Relaxed structures from a DFT study of the etch step (*Ge)2GeF2 + H2O(g) → (*Ge)GeF2(OH) + *GeH (H2O breaking the Ge-Ge back bond; once the site has reacted with 1 HF) on Ge(111), with one H on each top Ge atom

They can include metastable forms, forms that only their symmetry keeps from distorting, and reference structures, such as a clean host or a free molecule. Many lattices were held, and may come from another functional. Learned potentials proposed many of the starting structures, and made any amorphous part.

A slab (2 F, 54 Ge, 20 H and 1 O atoms), relaxed in r2SCAN+rVV10 with the first 27 atoms held:
77
Lattice="11.9997 0 0 -5.9999 10.3921 0 0 0 27.5" pbc="T T F"
H 0 0 6
H 4 0 6
H 8 0 6
H -2 3.464 6
H 2 3.464 6
H 6 3.464 6
H -4 6.928 6
H 0 6.928 6
H 4 6.928 6
Ge 0 0 7.541
Ge 4 0 7.541
Ge 8 0 7.541
Ge -2 3.464 7.541
Ge 2 3.464 7.541
Ge 6 3.464 7.541
Ge -4 6.928 7.541
Ge 0 6.928 7.541
Ge 4 6.928 7.541
Ge 0 2.309 8.358
Ge 4 2.309 8.358
Ge 8 2.309 8.358
Ge -2 5.773 8.358
Ge 2 5.773 8.358
Ge 6 5.773 8.358
Ge -4 9.237 8.358
Ge 0 9.237 8.358
Ge 4 9.237 8.358
Ge 4.005 2.241 10.751
Ge -0.006 2.322 10.8
Ge 8.006 2.317 10.797
Ge -1.998 5.778 10.796
Ge 2.002 5.766 10.801
Ge 5.995 5.766 10.797
Ge -4.017 9.229 10.8
Ge 0.029 9.216 10.812
Ge 3.994 9.249 10.817
Ge 4 4.537 11.496
Ge 6.015 1.145 11.601
Ge 1.994 1.155 11.595
Ge 10.002 1.167 11.645
Ge 0 4.63 11.638
Ge 8.003 4.628 11.62
Ge -2 8.091 11.596
Ge 2.033 8.061 11.695
Ge 5.978 8.076 11.65
Ge 4.007 4.506 13.897
Ge 5.997 1.222 14.034
Ge 2.035 1.256 14.025
H 4.004 6.058 14.017
Ge -1.997 8.142 14.027
Ge 10.005 1.194 14.094
Ge -0.006 4.674 14.089
Ge 8.009 4.671 14.065
Ge 6.102 8.218 14.099
Ge 1.938 8.151 14.177
Ge 4.005 0.06 14.819
Ge 2.009 3.542 14.85
Ge 6.007 3.523 14.831
Ge 0.073 0.135 14.862
Ge 7.966 0.094 14.883
Ge -2.001 3.508 14.868
Ge -3.96 6.975 14.87
Ge -0.057 6.971 14.906
Ge 4.07 7.604 15.293
H 4.004 0.045 16.368
H 0.126 0.136 16.404
H 7.906 0.152 16.425
H -2.008 3.511 16.417
H 2.105 3.503 16.388
H 5.927 3.515 16.374
F 4.375 6.225 16.388
H -3.936 6.976 16.417
H -0.209 7.002 16.436
F 4.001 8.765 16.639
H 2.859 5.956 17.352
O 1.903 6.013 17.497
H 1.799 6.749 18.107

A slab (2 F, 54 Ge, 20 H and 1 O atoms), relaxed in r2SCAN+rVV10 with the first 27 atoms held:
77
Lattice="11.9997 0 0 -5.9999 10.3921 0 0 0 27.5" pbc="T T F"
H 0 0 6
H 4 0 6
H 8 0 6
H -2 3.464 6
H 2 3.464 6
H 6 3.464 6
H -4 6.928 6
H 0 6.928 6
H 4 6.928 6
Ge 0 0 7.541
Ge 4 0 7.541
Ge 8 0 7.541
Ge -2 3.464 7.541
Ge 2 3.464 7.541
Ge 6 3.464 7.541
Ge -4 6.928 7.541
Ge 0 6.928 7.541
Ge 4 6.928 7.541
Ge 0 2.309 8.358
Ge 4 2.309 8.358
Ge 8 2.309 8.358
Ge -2 5.773 8.358
Ge 2 5.773 8.358
Ge 6 5.773 8.358
Ge -4 9.237 8.358
Ge 0 9.237 8.358
Ge 4 9.237 8.358
Ge 0.013 2.313 10.793
Ge 4.008 2.291 10.776
Ge 8.012 2.315 10.794
Ge -1.99 5.768 10.798
Ge 2.009 5.779 10.794
Ge 6.003 5.752 10.816
Ge -4.042 9.206 10.834
Ge 3.983 9.242 10.806
Ge -0.035 9.254 10.76
Ge 1.95 8.11 11.545
Ge 2.013 1.145 11.596
Ge 6.017 1.154 11.594
Ge 10.016 1.161 11.615
Ge 0.019 4.621 11.619
Ge 4.004 4.585 11.598
Ge 8.017 4.618 11.642
Ge -2.001 8.079 11.601
Ge 5.932 8.04 11.721
Ge 6.081 1.149 14.025
Ge 2.102 1.204 14.026
Ge 4.096 4.486 14.027
Ge -1.883 8.093 14.032
Ge 1.987 8.159 13.953
Ge 10.062 1.181 14.055
Ge 0.064 4.632 14.064
Ge 8.051 4.635 14.09
H 3.328 7.471 14.182
Ge 6.175 8.187 14.225
H 4.166 5.969 14.444
Ge 4.082 0.008 14.821
Ge 8.07 0.012 14.825
Ge 0.104 6.94 14.842
Ge 0.111 0.138 14.874
Ge 6.092 3.413 14.87
Ge -1.937 3.486 14.854
Ge 2.064 3.485 14.859
Ge -3.829 6.942 14.887
Ge 4.941 7.331 16.188
H 4.069 0 16.37
H 0.119 0.226 16.414
H 6.064 3.304 16.405
H 2.062 3.444 16.405
H -1.93 3.465 16.403
H -3.764 6.942 16.431
H 0.089 6.978 16.387
H 2.034 10.369 16.371
O 3.223 7.206 16.634
F 5.635 5.799 16.697
F 5.539 8.336 17.5
H 3.156 7.347 17.588

A slab (2 F, 54 Ge, 20 H and 1 O atoms), relaxed in r2SCAN+rVV10 with the first 27 atoms held:
77
Lattice="11.9997 0 0 -5.9999 10.3921 0 0 0 27.5" pbc="T T F"
H 0 0 6
H 4 0 6
H 8 0 6
H -2 3.464 6
H 2 3.464 6
H 6 3.464 6
H -4 6.928 6
H 0 6.928 6
H 4 6.928 6
Ge 0 0 7.541
Ge 4 0 7.541
Ge 8 0 7.541
Ge -2 3.464 7.541
Ge 2 3.464 7.541
Ge 6 3.464 7.541
Ge -4 6.928 7.541
Ge 0 6.928 7.541
Ge 4 6.928 7.541
Ge 0 2.309 8.358
Ge 4 2.309 8.358
Ge 8 2.309 8.358
Ge -2 5.773 8.358
Ge 2 5.773 8.358
Ge 6 5.773 8.358
Ge -4 9.237 8.358
Ge 0 9.237 8.358
Ge 4 9.237 8.358
Ge -0.004 2.317 10.796
Ge 3.997 2.251 10.751
Ge 8.007 2.313 10.792
Ge -1.998 5.781 10.793
Ge 2.005 5.773 10.797
Ge 5.995 5.774 10.8
Ge -4.023 9.22 10.813
Ge 0.02 9.227 10.805
Ge 4.007 9.245 10.817
Ge 4.002 4.547 11.503
Ge 1.993 1.15 11.6
Ge 6.006 1.156 11.592
Ge 10.003 1.165 11.637
Ge 0.002 4.629 11.615
Ge 8.002 4.624 11.604
Ge -1.996 8.093 11.609
Ge 2.029 8.076 11.667
Ge 5.976 8.07 11.703
Ge 4.003 4.515 13.906
Ge 2.021 1.236 14.033
Ge 5.976 1.243 14.021
Ge 8.018 4.666 14.041
H 3.994 6.064 14.042
Ge -1.996 8.141 14.046
Ge 10.003 1.185 14.083
Ge -0.004 4.668 14.059
Ge 1.918 8.192 14.128
Ge 6.095 8.174 14.184
Ge 4.004 0.064 14.83
Ge -1.996 3.5 14.846
Ge 2.004 3.533 14.837
Ge 6.01 3.539 14.825
Ge 0.056 0.116 14.881
Ge 7.941 0.124 14.862
Ge -3.932 6.944 14.898
Ge -0.033 6.965 14.88
Ge 3.986 7.622 15.304
H 4.013 0.06 16.379
H 0.106 0.194 16.421
H 7.866 0.176 16.401
H -1.999 3.511 16.395
H 2.078 3.529 16.38
H 5.946 3.53 16.369
H -3.822 6.876 16.431
H -0.058 6.947 16.427
F 3.959 6.293 16.469
F 3.893 8.886 16.585
O 6.197 7.895 17.707
H 5.4 8.442 17.656
H 5.847 7.018 17.897

A slab (2 F, 54 Ge, 20 H and 1 O atoms), relaxed in r2SCAN+rVV10 with the first 27 atoms held:
77
Lattice="11.9997 0 0 -5.9999 10.3921 0 0 0 27.5" pbc="T T F"
H 0 0 6
H 4 0 6
H 8 0 6
H -2 3.464 6
H 2 3.464 6
H 6 3.464 6
H -4 6.928 6
H 0 6.928 6
H 4 6.928 6
Ge 0 0 7.541
Ge 4 0 7.541
Ge 8 0 7.541
Ge -2 3.464 7.541
Ge 2 3.464 7.541
Ge 6 3.464 7.541
Ge -4 6.928 7.541
Ge 0 6.928 7.541
Ge 4 6.928 7.541
Ge 0 2.309 8.358
Ge 4 2.309 8.358
Ge 8 2.309 8.358
Ge -2 5.773 8.358
Ge 2 5.773 8.358
Ge 6 5.773 8.358
Ge -4 9.237 8.358
Ge 0 9.237 8.358
Ge 4 9.237 8.358
Ge 4.005 2.249 10.751
Ge -0.004 2.315 10.792
Ge 8.009 2.316 10.796
Ge -1.999 5.783 10.793
Ge 2.006 5.775 10.8
Ge 5.996 5.769 10.796
Ge -4.018 9.227 10.806
Ge 0.027 9.222 10.813
Ge 3.995 9.245 10.817
Ge 4.002 4.545 11.5
Ge 1.997 1.157 11.593
Ge 6.014 1.151 11.6
Ge 10.004 1.164 11.638
Ge 0.002 4.626 11.606
Ge 8.004 4.628 11.612
Ge -1.998 8.095 11.609
Ge 2.029 8.07 11.7
Ge 5.976 8.074 11.664
Ge 4.008 4.521 13.903
Ge 5.992 1.237 14.033
Ge 2.034 1.252 14.023
Ge -0.011 4.671 14.044
H 4.017 6.071 14.03
Ge -1.997 8.147 14.045
Ge 10.006 1.188 14.085
Ge 8.013 4.672 14.055
Ge 6.091 8.198 14.123
Ge 1.917 8.171 14.182
Ge 4.008 0.071 14.829
Ge -1.995 3.504 14.847
Ge 2.002 3.548 14.828
Ge 6.008 3.535 14.832
Ge 0.071 0.129 14.861
Ge 7.958 0.112 14.88
Ge -3.957 6.969 14.876
Ge -0.058 6.952 14.899
Ge 4.028 7.624 15.302
H 4.006 0.066 16.377
H 0.147 0.174 16.401
H 7.911 0.185 16.421
H -1.989 3.515 16.396
H 2.076 3.538 16.372
H 5.938 3.531 16.375
H -3.928 6.947 16.423
H -0.159 6.887 16.432
F 4.087 6.287 16.457
F 4.114 8.883 16.586
O 1.85 7.789 17.722
H 2.618 8.376 17.683
H 2.247 6.921 17.853

A slab (2 F, 54 Ge, 20 H and 1 O atoms), relaxed in r2SCAN+rVV10 with the first 27 atoms held:
77
Lattice="11.9997 0 0 -5.9999 10.3921 0 0 0 27.5" pbc="T T F"
H 0 0 6
H 4 0 6
H 8 0 6
H -2 3.464 6
H 2 3.464 6
H 6 3.464 6
H -4 6.928 6
H 0 6.928 6
H 4 6.928 6
Ge 0 0 7.541
Ge 4 0 7.541
Ge 8 0 7.541
Ge -2 3.464 7.541
Ge 2 3.464 7.541
Ge 6 3.464 7.541
Ge -4 6.928 7.541
Ge 0 6.928 7.541
Ge 4 6.928 7.541
Ge 0 2.309 8.358
Ge 4 2.309 8.358
Ge 8 2.309 8.358
Ge -2 5.773 8.358
Ge 2 5.773 8.358
Ge 6 5.773 8.358
Ge -4 9.237 8.358
Ge 0 9.237 8.358
Ge 4 9.237 8.358
Ge -0.01 2.312 10.793
Ge 4.004 2.261 10.759
Ge 7.998 2.313 10.796
Ge 2.01 5.747 10.805
Ge -2.008 5.775 10.792
Ge 5.99 5.772 10.793
Ge -3.992 9.242 10.777
Ge 0.047 9.207 10.834
Ge 4.015 9.244 10.816
Ge 4.005 4.548 11.546
Ge 6.005 1.144 11.604
Ge 1.993 1.158 11.591
Ge 9.993 1.162 11.638
Ge -0.009 4.621 11.613
Ge 7.991 4.624 11.613
Ge -1.998 8.087 11.596
Ge 6.023 8.092 11.607
Ge 2.074 8.033 11.719
Ge 1.967 1.214 14.02
Ge 5.933 1.239 14.036
Ge 3.946 4.559 13.955
Ge -2.08 8.131 14.025
Ge 6.076 8.216 14.036
Ge 9.963 1.179 14.086
Ge -0.046 4.645 14.052
Ge 7.965 4.656 14.057
H 3.868 6.071 14.182
Ge 1.832 8.171 14.223
H 4.781 7.524 14.48
Ge 3.953 0.05 14.82
Ge 1.961 3.501 14.828
Ge 5.949 3.537 14.84
Ge 0.003 0.091 14.87
Ge 7.907 0.129 14.887
Ge 9.958 3.495 14.85
Ge -0.161 6.939 14.872
Ge 7.966 6.959 14.855
Ge 3.173 7.528 16.195
H 3.96 0.036 16.369
H 0.113 0.128 16.405
H 7.892 0.174 16.431
H 2.004 3.479 16.373
H 5.931 3.503 16.385
H 9.974 3.505 16.399
H -0.239 6.895 16.412
H -3.998 6.971 16.401
O 4.037 6.04 16.647
F 4.226 8.831 16.717
F 1.999 7.636 17.496
H 3.958 5.928 17.603

A slab (2 F, 54 Ge, 20 H and 1 O atoms), relaxed in r2SCAN+rVV10 with the first 27 atoms held:
77
Lattice="11.9997 0 0 -5.9999 10.3921 0 0 0 27.5" pbc="T T F"
H 0 0 6
H 4 0 6
H 8 0 6
H -2 3.464 6
H 2 3.464 6
H 6 3.464 6
H -4 6.928 6
H 0 6.928 6
H 4 6.928 6
Ge 0 0 7.541
Ge 4 0 7.541
Ge 8 0 7.541
Ge -2 3.464 7.541
Ge 2 3.464 7.541
Ge 6 3.464 7.541
Ge -4 6.928 7.541
Ge 0 6.928 7.541
Ge 4 6.928 7.541
Ge 0 2.309 8.358
Ge 4 2.309 8.358
Ge 8 2.309 8.358
Ge -2 5.773 8.358
Ge 2 5.773 8.358
Ge 6 5.773 8.358
Ge -4 9.237 8.358
Ge 0 9.237 8.358
Ge 4 9.237 8.358
Ge -0.011 2.312 10.793
Ge 4.004 2.261 10.759
Ge 7.997 2.314 10.797
Ge 2.009 5.749 10.806
Ge -2.007 5.775 10.792
Ge 5.992 5.775 10.793
Ge -3.99 9.245 10.775
Ge 0.049 9.207 10.837
Ge 4.015 9.244 10.816
Ge 4.006 4.55 11.542
Ge 6.005 1.144 11.607
Ge 1.992 1.16 11.592
Ge 9.992 1.163 11.637
Ge -0.01 4.621 11.612
Ge 7.991 4.625 11.614
Ge -1.998 8.088 11.592
Ge 6.026 8.096 11.601
Ge 2.077 8.033 11.729
Ge 3.943 4.557 13.948
Ge 1.966 1.215 14.023
Ge 5.932 1.239 14.04
Ge -2.086 8.131 14.019
Ge 6.069 8.217 14.029
Ge 9.962 1.183 14.084
Ge -0.049 4.647 14.051
Ge 7.96 4.659 14.057
H 3.863 6.067 14.189
Ge 1.834 8.165 14.241
H 4.766 7.533 14.453
Ge 3.951 0.047 14.82
Ge 1.958 3.504 14.827
Ge 5.945 3.538 14.842
Ge 9.953 3.498 14.849
Ge 0 0.091 14.866
Ge 7.908 0.129 14.888
Ge -0.171 6.94 14.871
Ge 7.958 6.963 14.853
Ge 3.159 7.531 16.239
H 3.957 0.028 16.369
H 0.107 0.125 16.402
H 7.898 0.182 16.433
H 2.009 3.493 16.373
H 5.921 3.515 16.386
H 9.971 3.507 16.398
H -0.268 6.893 16.407
H -4.005 6.977 16.398
F 4.187 6.157 16.61
F 4.241 8.814 16.757
O 1.955 7.465 17.538
H 2.393 7.382 18.394

A slab (2 F, 54 Ge, 20 H and 1 O atoms), relaxed in r2SCAN+rVV10 with the first 27 atoms held:
77
Lattice="11.9997 0 0 -5.9999 10.3921 0 0 0 27.5" pbc="T T F"
H 0 0 6
H 4 0 6
H 8 0 6
H -2 3.464 6
H 2 3.464 6
H 6 3.464 6
H -4 6.928 6
H 0 6.928 6
H 4 6.928 6
Ge 0 0 7.541
Ge 4 0 7.541
Ge 8 0 7.541
Ge -2 3.464 7.541
Ge 2 3.464 7.541
Ge 6 3.464 7.541
Ge -4 6.928 7.541
Ge 0 6.928 7.541
Ge 4 6.928 7.541
Ge 0 2.309 8.358
Ge 4 2.309 8.358
Ge 8 2.309 8.358
Ge -2 5.773 8.358
Ge 2 5.773 8.358
Ge 6 5.773 8.358
Ge -4 9.237 8.358
Ge 0 9.237 8.358
Ge 4 9.237 8.358
Ge -0.01 2.314 10.79
Ge 3.997 2.289 10.77
Ge 7.993 2.314 10.792
Ge -2.008 5.773 10.794
Ge 2.007 5.754 10.812
Ge 5.995 5.778 10.792
Ge 0.049 9.209 10.839
Ge 4.024 9.24 10.809
Ge -3.967 9.255 10.766
Ge 5.995 1.15 11.597
Ge 1.992 1.161 11.595
Ge 9.991 1.161 11.614
Ge -0.01 4.621 11.618
Ge 4.006 4.579 11.586
Ge 7.989 4.623 11.614
Ge -1.993 8.084 11.604
Ge 6.052 8.105 11.566
Ge 2.081 8.038 11.73
Ge 1.939 1.178 14.029
Ge 5.913 1.219 14.027
Ge 3.928 4.525 14.009
Ge -2.105 8.11 14.037
Ge 6.034 8.182 13.979
Ge 9.954 1.181 14.053
Ge -0.045 4.636 14.059
Ge 7.951 4.641 14.058
Ge 1.831 8.182 14.246
H 4.71 7.488 14.284
H 3.878 6.016 14.372
Ge 3.936 0.028 14.826
Ge 11.959 0.041 14.841
Ge 9.952 3.489 14.844
Ge 7.919 6.947 14.846
Ge 7.901 0.144 14.871
Ge 1.935 3.454 14.852
Ge 5.948 3.502 14.851
Ge -0.168 6.933 14.875
Ge 3.024 7.482 16.3
H 0.007 0.031 16.383
H 3.954 0.024 16.374
H 7.916 0.229 16.412
H 1.952 3.393 16.392
H 5.948 3.468 16.396
H 9.965 3.479 16.393
H -0.218 6.885 16.419
H 7.936 6.97 16.392
F 4.655 7.961 16.733
F 3.1 5.797 16.782
O 2.031 8.208 17.576
H 2.325 7.908 18.445

A slab (2 F, 54 Ge, 20 H and 1 O atoms), relaxed in r2SCAN+rVV10 with the first 27 atoms held:
77
Lattice="11.9997 0 0 -5.9999 10.3921 0 0 0 27.5" pbc="T T F"
H 0 0 6
H 4 0 6
H 8 0 6
H -2 3.464 6
H 2 3.464 6
H 6 3.464 6
H -4 6.928 6
H 0 6.928 6
H 4 6.928 6
Ge 0 0 7.541
Ge 4 0 7.541
Ge 8 0 7.541
Ge -2 3.464 7.541
Ge 2 3.464 7.541
Ge 6 3.464 7.541
Ge -4 6.928 7.541
Ge 0 6.928 7.541
Ge 4 6.928 7.541
Ge 0 2.309 8.358
Ge 4 2.309 8.358
Ge 8 2.309 8.358
Ge -2 5.773 8.358
Ge 2 5.773 8.358
Ge 6 5.773 8.358
Ge -4 9.237 8.358
Ge 0 9.237 8.358
Ge 4 9.237 8.358
Ge 0.008 2.313 10.794
Ge 4.002 2.288 10.776
Ge 8.01 2.315 10.793
Ge 5.996 5.748 10.815
Ge -1.993 5.772 10.797
Ge 2.008 5.779 10.795
Ge -4.047 9.207 10.837
Ge 3.975 9.239 10.808
Ge -0.034 9.253 10.763
Ge 2.006 1.146 11.602
Ge 6.013 1.156 11.593
Ge 10.011 1.16 11.614
Ge 0.015 4.622 11.616
Ge 3.999 4.581 11.601
Ge 8.014 4.619 11.635
Ge -2.003 8.082 11.608
Ge 1.948 8.107 11.562
Ge 5.925 8.037 11.72
Ge 2.09 1.208 14.034
Ge 6.07 1.162 14.024
Ge 4.085 4.501 14.031
Ge -1.885 8.102 14.043
Ge 1.982 8.17 13.973
Ge 10.051 1.182 14.054
Ge 0.057 4.637 14.061
Ge 8.046 4.637 14.081
H 3.319 7.483 14.234
Ge 6.177 8.186 14.225
H 4.133 5.984 14.447
Ge 4.074 0.021 14.828
Ge 8.054 0.026 14.835
Ge -1.943 3.488 14.85
Ge 0.099 6.942 14.849
Ge 0.099 0.138 14.876
Ge 6.083 3.426 14.869
Ge 2.055 3.491 14.861
Ge -3.828 6.94 14.887
Ge 4.982 7.384 16.228
H 4.066 0.021 16.377
H 8.017 0.007 16.379
H 0.095 0.222 16.417
H 6.072 3.313 16.404
H -1.941 3.471 16.399
H 2.054 3.456 16.408
H -3.784 6.921 16.432
H 0.086 6.968 16.394
F 5.481 5.775 16.721
O 3.276 7.496 16.711
F 5.766 8.281 17.516
H 3.239 7.599 17.671
